Task: estimate the PET-MAD-S 1.6 (machine-learned potential) result for Ti4Sb4Te3Se (space group No. 5).
Answer: transverse wave speed cT in a polycrystalline solid 2.400 km s⁻¹ and elastic-constant Debye temperature TD 279.7 K

Q: What does PET-OMat-S (machine-learned potential) give for YLaNa2Te3S (space group No. 6)?
A: The transverse wave speed cT in a polycrystalline solid is 1.801 km s⁻¹ and the elastic-constant Debye temperature TD is 187.9 K.

Q: What does PET-OMat-S (machine-learned potential) give for Al4TeS5 (space group No. 44)?
A: The transverse wave speed cT in a polycrystalline solid is 2.778 km s⁻¹ and the elastic-constant Debye temperature TD is 311.3 K.

Q: What does PET-MAD-S 1.6 (machine-learned potential) give for the hafnium zirconium molybdenum silicide HfZr3Mo2Si4 (space group No. 38)?
A: The transverse wave speed cT in a polycrystalline solid is 3.971 km s⁻¹ and the elastic-constant Debye temperature TD is 508.8 K.

Q: What does PET-OMAD-S (machine-learned potential) give for Tl6Sr3As4P2 (space group No. 2)?
A: The transverse wave speed cT in a polycrystalline solid is 1.806 km s⁻¹ and the elastic-constant Debye temperature TD is 195.4 K.

Task: estimate the Stillinger-Weber (force field) result for HgZn3Cd6Se2Te8 (space group No. 6).
Answer: transverse wave speed cT in a polycrystalline solid 1.874 km s⁻¹ and elastic-constant Debye temperature TD 198.8 K

Task: estimate the SevenNet-0 (machine-learned potential) result for Ta2Co12AlGa (space group I4/mmm).
Answer: transverse wave speed cT in a polycrystalline solid 2.493 km s⁻¹ and elastic-constant Debye temperature TD 367.7 K

Task: estimate the SevenNet-0 (machine-learned potential) result for intermetallic Ta2NiPd3Au2 (space group No. 21).
Answer: transverse wave speed cT in a polycrystalline solid 1.771 km s⁻¹ and elastic-constant Debye temperature TD 237.8 K

Task: estimate the GGA-PBEsol result for PtK2IBr3 (space group No. 38).
Answer: transverse wave speed cT in a polycrystalline solid 1.208 km s⁻¹ and elastic-constant Debye temperature TD 122.5 K

Task: estimate the PET-OMat-S (machine-learned potential) result for intermetallic Ru4IrRh3Co2 (space group No. 5).
Answer: transverse wave speed cT in a polycrystalline solid 3.490 km s⁻¹ and elastic-constant Debye temperature TD 486.2 K

Q: What does GGA-PBEsol give for the nickel titanium oxide NiTi2O5 (space group No. 63)?
A: The transverse wave speed cT in a polycrystalline solid is 3.898 km s⁻¹ and the elastic-constant Debye temperature TD is 584.7 K.

Task: estimate the GGA-PBEsol result for SrPbScBiO6 (space group R3).
Answer: transverse wave speed cT in a polycrystalline solid 2.683 km s⁻¹ and elastic-constant Debye temperature TD 370.8 K

Q: What does PET-OMat-S (machine-learned potential) give for Ta3TiCu6Ga2 (space group Cm)?
A: The transverse wave speed cT in a polycrystalline solid is 2.269 km s⁻¹ and the elastic-constant Debye temperature TD is 309.9 K.

Task: estimate the r²SCAN result for GaInSSe (space group No. 10) (remark: doubtful: it relaxed to a cell whose proportions differ from the given one's by over 8%).
Answer: transverse wave speed cT in a polycrystalline solid 1.880 km s⁻¹ and elastic-constant Debye temperature TD 210.6 K

Q: What does PET-OMAD-S (machine-learned potential) give for the barium magnesium lead germanide Ba2Mg2PbGe (space group No. 74)?
A: The transverse wave speed cT in a polycrystalline solid is 1.872 km s⁻¹ and the elastic-constant Debye temperature TD is 197.5 K.

Task: estimate the PET-OMat-S (machine-learned potential) result for BiSc8SbSe6 (space group No. 65).
Answer: transverse wave speed cT in a polycrystalline solid 2.542 km s⁻¹ and elastic-constant Debye temperature TD 300.6 K